PBEsol run on PtBiSe (space group P2_13) finished: E_f = -0.36 eV atom⁻¹
r²SCAN run on Zr2NbCN2(11-20) surface (space group P-3m1), 9.6 Å film finished: calculated energy band gap = 0.00 eV
vdW-DF3-opt1 run on LiO2(001) surface (space group Pbca), 7.4 Å film finished: conduction band minimum below the vacuum level = 4.72 eV
BEEF-vdW run on Sc8CS4 (space group R-3m), neutral Ar interstitial, 26-atom cell finished: near-Fermi-level density of states (DOS, window half-width ≈ 0.4 eV) = 0.573 states/eV per atom